Simulation summary

Calculations on the Cl_N defect in titanium nitride TiN (P63/mmc, #194) (site fraction 1/18) with DFT-PBEsol yield a ΔE_sub of 4.1 eV. Calculations on the Ca_K defect in potassium magnesium phosphide KMgP (Cmme, #67) (1 in every 8, with -4.5% equibiaxial strain parallel to (110) in the ordered crystal's frame) with DFT (LDA) yield a ΔE_sub of 0.6 eV. With DFT (r2SCAN), we obtain for the Sb_S defect (site 2 of 4) in ordered W0.75Mo0.25S2 (P-6m2, #187) (site fraction 1/24) (remark: doubtful: it includes the strain energy of another functional's geometry) a ΔE_sub of 2.9 eV. Calculations on Cd substituting for B in cristobalite-type BPO4 (I-4) (1 in 5) with optB88-vdW (remark: doubtful: it includes the strain energy of another functional's geometry) yield a ΔE_sub of 6.5 eV. With DFT-PBE, we obtain for the Ir_Pt defect in platinum arsenide PtAs2 (Pa-3, #205) (site fraction 1/8) (remark: doubtful) a ΔE_sub of 0.3 eV. With AM05, we obtain for the Sb_Si defect in ordered Ge0.75Si0.25O2 (Cmmm, #65) (site fraction 1/4) (remark: doubtful: it includes the strain energy of another functional's geometry) a ΔE_sub of 5.6 eV. With PET-OMat-S (machine-learned potential), we obtain for the Pb_Li defect in LiHS (Ama2, #40) (site fraction 1/16) a ΔE_sub of 2.7 eV. With PBE+D3(BJ), we obtain for Pb substituting for Al (site 4 of 5) in In2Al5AsSb6 (P1) (1 in 10) (remark: doubtful: it includes the strain energy of another functional's geometry) a ΔE_sub of 1.1 eV.